Calculated properties

hydroxylated, reconstructed tetragonal SrTiO3(001) with a SrO termination, twofold Sr-bridging OH and lattice OH, after adsorbing 1.7 HCl per nm², lateral cell area of 1.21 nm² | r2SCAN+rVV10 (remark: a rebuilt layer, which a real surface needn't reach) | mean QTAIM (Bader) atomic charge in the starting surface, surface O subsequently bonded to 1 added H -1.33 e | mean Bader charge of surface O bonded to 1 added H, after modification -1.26 e | mean interatomic distance, prior to modification, along the O–Sr back bonds that stay intact, for surface O binding 1 added H 2.533 Å | mean interatomic distance along intact O–Sr back bonds in the modified surface, for surface O binding 1 added H 2.619 Å
MgZnO2 (Pmc21) with Mo on 12.5% of the Zn sites (2.6×10²¹ cm⁻³), ordered alloy, periodic array of neutral dopants, at the undoped r2SCAN lattice, site symmetry m, no spin-orbit coupling | TASK on r2SCAN geometries (remark: not checked against measurements; the host is distorted throughout the cell; another form is close in energy, and other methods may prefer it) | magnetic moment per impurity atom 2 μB | Mo local moment 1.75 μB | magnetization on the sites adjacent to Mo 0.02 μB
Y_Hf near the a-HfO2/a-InGaZn4O7 interface, 0.7 Å from interface 1 in a-HfO2, coordinated by 5 O | TASK (remark: one site in one model; involves a charge at which the stack's own anions bond to each other; the same calculation in HSE06 missed its lab check) | (+1/-1) charge transition level above the a-InGaZn4O7 VBM 0.64 eV
reaction Ni(dmap)2* → Ni(dmap)* + dmap* on Al/Ni-terminated NiAl(110) precovered with 11.0 H per nm², 1.64 nm² cell, dmap: 1-dimethylamino-2-propoxide | rev-vdW-DF2 (remark: this method missed its lab check on clean surfaces' barriers; the barrier may be far too high, as the path may not begin at the reactant's lowest pose; the saddle has no imaginary mode on a rigid slab; the surface itself rearranges; a lower path may have been missed; DFT didn't follow the whole path) | activation barrier relative to the adsorbed reactant 0.66 eV
diffusion of the pair of substitutional S and a vacancy on Si sites along the (111) twin boundary in MnP-type NiSi | DFT-r2SCAN (remark: not checked against measurements; a lower path may exist) | migration energy along [1-10] 2.58 eV | migration barrier in the plane, perpendicular to [1-10] 2.58 eV | minimum migration barrier over directions, relative to the bulk value 1.12 eV | migration barrier in the easiest direction minus the bulk's, plus the segregation energy -0.03 eV
a-InGaZnO4, reaction Zn-O + HCl → Zn-Cl + H-O of one molecule with one Zn-O bond, attack on Zn in one ZnO4 unit, breaking a representative 1.98 Å bond to O with 3 Zn and 1 In neighbors at 86°, 109° and 114° to that bond | r2SCAN on r2SCAN+rVV10 geometries (remark: the same calculation in r2SCAN+rVV10 missed its lab check on reaction energies; a learned potential made the glass; other bonds change too; the search is unsure in glasses with a metal; the molecule falls apart with no barrier; the attacked bond doesn't fully break; includes a lasting rearrangement of the glass) | energy of reaction from the separated gas molecule and glass, negative when energetically favored 1.05 eV
2H-MoS2, nearest-neighbor F_S–O_S pair, 2H polytype, at the measured lattice, charge 0, Cs symmetry, atom: the defect's F, with 3 Mo and 1 O as neighbours | DFT-r2SCAN | Einstein frequency along the stiffest axis (all other atoms fixed) 409 1/cm | middle principal Einstein frequency of the atom with the rest of the lattice held fixed 300 1/cm | lowest vibrational wavenumber from the single-atom partial Hessian (all other atoms frozen) 240 1/cm
theta-Al2O3, nearest-neighbor Mg_Al–Si_Al pair, charge -1, spin 1/2, on the Al site with 4 O at a mean 1.77 Å and the Al site with 6 O at a mean 1.93 Å, about C1 symmetry, nucleus: Al with 6 O at 1.86 to 2.00 Å, 3.27 Å from the atom with the most spin | r2SCAN on HSE06 geometries (remark: this charge is never the stable one) | ²⁷Al quadrupolar coupling constant 2.67 MHz | spin density integrated over the atom's Voronoi cell 0.011 electrons
aqueous oxidation of the Si-H bond of SiH(CH3)2-H (a cluster model of hydrogen-rich SiC or SiCO) by H2O2, with 3 more explicit water molecules and 1 mol dm⁻³ etchant, oxidation in more than one step, not the most favourable route found | ωB97M-V/C-PCM//B3LYP-D4 (remark: this method missed its lab check) | largest free energy barrier at 25 °C measured from the reactants or any preceding minimum 173.7 kJ mol⁻¹
bare Rh(100) following sulfur adsorption, 13.9 × 10¹⁴ cm⁻² S added, reaction S(g) → S(surface), lateral cell area of 1.15 nm² | r2SCAN+rVV10 (remark: this method missed its lab check; a rebuilt layer, which a real surface needn't reach; its electronic state is in doubt; r2SCAN+rVV10's magnetism here may be an artefact) | average ΔE of reaction over the coverage range from zero to the present coverage -4.90 eV
O-vacancy defect near the interface of an amorphous Al2O3 film on amorphous In3GaZn2O8, 1.3 angstroms inside the Al2O3 (amorphous) from interface 1 | HISS (remark: one site in one model; one charge is only metastable; the defect moves or rebonds away from this site; a lower state of another sort isn't counted; a lower structure may be missing; the same calculation in HSE06 missed its lab check) | (+2/+1) charge transition level above the a-In3GaZn2O8 VBM 4.89 eV | (+2/0) charge transition level above the a-In3GaZn2O8 VBM 4.13 eV
wurtzite GaN (space group P63mc), Mg on Ga's site next to a vacancy of Ga, net spin 3 μB at charge -1 and 2 μB at charge -2 | HSE06 + one-dimensional multiphonon theory (remark: the spin is unsure; the pair isn't bound at some charges; the carrier moves to other atoms on the way, and a lower barrier may exist; other routes probably dominate; such values missed their lab check badly, and real capture can be far faster) | hole capture cross-section σ_p at 300 K via direct multiphonon emission, defect charge q = -2 before capture 3.8e-21 cm² | hole capture cross-section σ_p at 150 K via direct multiphonon emission, defect charge q = -2 before capture 3.2e-21 cm² | hole capture cross-section σ_p at 450 K via direct multiphonon emission, defect charge q = -2 before capture 8.4e-21 cm² | C_p (300 K, direct multiphonon capture, defect charge q = -2 before capture) 3.8e-14 cm³/s | thermal activation energy of σ_p near 300 K, hole capture by the defect in charge state -2 0.03 eV
free-standing single-layer graphene, one impact of a neutral 25 eV F atom, at normal incidence, lateral offsets 1.10 Å and 1.11 Å from two C atoms at the top, surface at 0 K | r2SCAN molecular dynamics (remark: not checked against measurements; one trajectory, not a mean) | final number of broken substrate bonds 0.00
Al segregant at the coincidence interface between Rh(111) and β-Si3N4(0001), area per solute 1.56 nm², supercell with 25:3 surface cells, rotation angle 30°, in-plane strains in Si3N4 of 2% and 2% | DFT-PBEsol (remark: the same calculation in r2SCAN missed its lab check; an idealized interface, with no sites tried inside the Si3N4; the fracture surfaces are metastable; includes a transfer of charge that parted faces wouldn't have) | Rice-Wang strengthening energy per solute atom (positive = strengthening, negative = embrittling), solute remaining on the Si3N4 surface 0.56 eV
clean Co(0001) surface, C atom (bonded to 3 H and C; 2.7 Å above the adsorbate-free surface's top heavy atom) of intact adsorbed AlEt3, adsorbed at a surface density of 1.19 × 10¹⁴ per cm² | r2SCAN+rVV10 (remark: partly dissociated, with a bond stretched by over 18%; at best metastable, as a reacted form is lower) | C-H bond length (min) 1.09 Å | largest bond length d(C–H) 1.11 Å | C–C bond length 1.53 Å
fluorine substituting for oxygen in amorphous indium gallium oxide with In:Ga = 1:5, O site with O–Ga bonds of 1.84, 1.84 and 1.92 Å before defect formation, ε_F at the CBM, μ = ½E(F2) and ½E(O2) | HSE06 (relaxed in HSE06) (remark: a learned potential made the glass; not checked against measurements; one site in one model; it settled at another place or with other bonds; includes a lasting rearrangement of the glass) | formation energy in charge state +1 0.07 eV
baddeleyite (ZrO2), nearest-neighbor Ca_Zr–N_O pair, charge +2, spin 1/2, on the O site with 3 Zr at a mean 2.09 Å, about C1 symmetry, nucleus: Zr with 7 O at 2.04 to 2.49 Å, 3.41 Å from the atom with the most spin | PBEsol on HSE06 geometries (remark: the isotropic part lacks core polarization) | ⁹¹Zr anisotropic hyperfine coupling constant b (A∥ = a + 2b) -1.79 MHz
the reaction HCl* → Cl* + H* on Si-terminated tetragonal WSi2(112) precovered with 12.1 F per nm², 1.24 nm² cell | r2SCAN+rVV10//rev-vdW-DF2 (remark: the same calculation in rev-vdW-DF2 missed its lab check on clean surfaces' barriers; the layer has a lower arrangement that the search missed; the surface itself rearranges; the layer rearranges into a higher form than its reference, and a lower one may exist; the search may have missed a lower arrangement of the layer; may include a further rebuilding of the surface; the saddle is mainly another motion than the bond's breaking) | E_TS relative to the gas-phase reactant 0.66 eV | coverage-induced shift of the transition-state energy from its clean-surface value, both relative to the gas phase 0.73 eV
isolated Pb atom adsorbed on the basal plane of single-layer 1T-PtSe2 | DFT-PBEsol (remark: the same calculation in r2SCAN+rVV10 missed its lab check on metal adatoms) | energy change on adsorbing an isolated atom on the surface (negative if bound) -1.870 eV
bixbyite In2O3, nearest-neighbor Ga_In–Mo_In pair, lowest-energy configuration for each charge state | DFT-r2SCAN (remark: the supercell may bias an open shell's anisotropy; not checked against measurements) | lowest principal value of the defect elastic dipole, q = +2, Fermi energy at the valence-band maximum (expansion positive) -12.4 eV | intermediate principal double-force moment of the defect (elastic dipole, positive = expansive), charge +2, Fermi level at the top of the valence band -11.2 eV | P_1 in the +2 charge state for E_F = E_v (elastic dipole principal values ordered P_1 ≥ P_2 ≥ P_3, positive for dilatation of the crystal) -8.2 eV
Mn_2 on TiN(111):F, with F in all sites of the next N layer, adsorbed without reacting with the surface | RPBE (remark: the same calculation in r2SCAN+rVV10 missed its lab check; its magnetic state differs between methods; an idealized termination) | energy of the non-flat (heaped or upright) geometry referenced to the flat-lying geometry 0.10 eV
amorphous multicomponent oxide with In, Ga and Zn cations in a mole ratio of 1:4:1, O atom (bonded to 1 In, 2 Ga and 1 Zn; 3.08 Å from the defect) at interstitial H (charge +1; as a hydroxyl; nearest metals Ga at 2.2 Å, Zn at 2.4 Å, Ga at 2.7 Å, In at 2.8 Å and In at 2.9 Å) | HSE06 on r2SCAN geometries (remark: such values missed their lab check; a learned potential made the glass) | ¹⁷O NMR quadrupolar coupling parameter C_Q -1.67 MHz
intermediate of the gas-phase ligand exchange W((CH3)3CN)2(N(CH3)2)2 + BH3 → WH((CH3)3CN)2(N(CH3)2) + BH2N(CH3)2, singlet state, after bond formation but before bond cleavage | ωB97X-D3(BJ) | interatomic distance R(W-N) for the bond cleaved during the reaction 2.16 Å | W-N Mayer bond order (bond broken by the reaction) 0.51 | interatomic distance R(B-H) for the bond cleaved during the reaction 1.29 Å | B-H Mayer bond order (bond broken by the reaction) 0.68 | r(W–H) for the bond made in the reaction 1.95 Å | Mayer bond order of the W–H bond formed in the reaction 0.29
monoclinic GaAl7N8 (space group No. 8), Ce_Ga, atomically ordered alloy | DFT-HSE06 (remark: not checked against measurements) | 300 K emission peak width (FWHM) for capture of a CBM electron by the +1 charge state 0.63 eV
clean Pd(111) surface, O atom (bonded to Ru) of intact adsorbed RuO4, adsorbed at a surface density of 0.95 × 10¹⁴ per cm² | r2SCAN ΔSCF on r2SCAN+rVV10 geometries (remark: not checked against measurements) | O 1s BE shift, initial-state part (adsorbate-free surface WF added, reference: O bonded to Ru in gas-phase RuO4) -1.46 eV
amorphous Ga-Zn-O with Ga:Zn = 5:1, O atom (neighbours Ga at 1.87 Å (which has 4 O), Ga at 1.87 Å (4 O), Zn at 1.97 Å (4 O); 2.53 Å from the defect) at an O vacancy (charge 0; the missing O was bonded to 2 Ga and 1 Zn; nearest metals Ga at 1.4 Å, Ga at 1.6 Å, Zn at 2.3 Å, Ga at 2.8 Å and Ga at 3.2 Å), broadened by 1 eV, energy scale aligned to the experimental peak of ZnO | r2SCAN with half a core hole (remark: such values missed their lab check; a learned potential made the glass) | O K-edge XANES onset energy at σ = 0.25 Mb 533.01 eV | spectral centroid E_c of the oxygen K-edge absorption in the range 528 to 548 eV 539.00 eV | energy of the 1st of 3 peaks in the oxygen K-edge X-ray absorption spectrum 535.6 eV | O K-edge XAS peak position (peak 2 of 3) 541.7 eV | position of the 3rd of 3 oxygen K-edge X-ray absorption peaks 546.1 eV
hydrogen interstitial (H_i) in amorphous In-Mg oxide with In:Mg = 5:1, 145-atom supercell, sample 2 | HSE06 (relaxed in HSE06) + transition-state theory with r2SCAN prefactors (remark: a learned potential made the glass; the activation energy is too high, to judge by measurements on In-Ga-Zn oxides) | activation energy of the defect's diffusivity at charge +1, 100 to 400 °C 1.49 eV | log10 of the pre-exponential factor of the diffusion coefficient in cm²/s, q = +1, from 100 to 400 °C -0.8
bare W(110), C atom (bonded to 2 O and C, and to W of the surface) of intact adsorbed CF3COOH, coverage 0.88 per nm² | RPBE ΔSCF on r2SCAN+rVV10 geometries (remark: not checked against measurements) | C 1s binding energy shift with respect to C bound to 2 O and another C in gaseous CF3COOH (adsorbate-free surface's work function added) -4.53 eV
hexagonal Pd2Si (space group No. 189), Sb_i | DFT-r2SCAN | QTAIM atomic charge q(Sb) 0.53 e | Sb site moment, m(Sb) 0 μB | V_rel 26.1 Å3 | nearest Sb–Pd separation 2.52 Å | nearest Sb–Si separation 2.96 Å
cubic BN, Mn_B, charge +1, spin 1/2, about D2d symmetry, nucleus: N with 3 B at 1.55 to 1.57 Å and 1 Mn at 1.75 Å, 1.75 Å from the atom with the most spin, mean of 4 alike | DFT-HSE06 (remark: the sign means little, as η is near 1) | ¹⁴N NQCC -0.21 MHz | quadrupolar asymmetry parameter η_Q 0.97
amorphous In-Ga oxide (In:Ga = 1:1), O atom (bonded to 1 In and 2 Ga at 1.83 to 2.10 Å), defect-free, quenched sample 7 | HSE06 on r2SCAN geometries (remark: such values missed their lab check; a learned potential made the glass) | ¹⁷O NMR quadrupolar coupling parameter C_Q 5.28 MHz
β-Ga2O3 (space group No. 12), nearest-neighbor Li_Ga–V_O pair, charge +2, spin 1, on the Ga site with 4 O at a mean 1.84 Å and the O site with 3 Ga at a mean 1.91 Å, about Cs symmetry, nucleus: Ga with 6 O at 1.92 to 2.06 Å, 2.02 Å from the atom with the most spin, mean of 2 alike | DFT-HSE06 | spin density integrated over the atom's Voronoi cell -0.006 electrons | PAW-sphere s spin population of the atom -0.003 electrons | net p-electron spin within the atom's projector augmented-wave sphere -0.006 electrons